Computed values

When HfZrTiTe6 (Cm) is calculated with r2SCAN+D3(BJ), the mean bond length between the Te site and its 3 nearest neighbours is 2.850 angstrom.